Computed values

compound, space group, system, functional, remark, e²qQ/h of ²⁷Al [MHz], net unpaired spin inside the atomic Voronoi polyhedron [electrons]
wurtzite AlN, P63mc, "Ta on Al's site, charge -1, spin 3/2, about Cs symmetry, nucleus: Al with 4 N at 1.86 to 1.95 Å, 2.93 Å from the atom with the most spin, mean of 2 alike", PBEsol on HSE06 geometries, sensitive to the k-mesh, -4.56, 0.131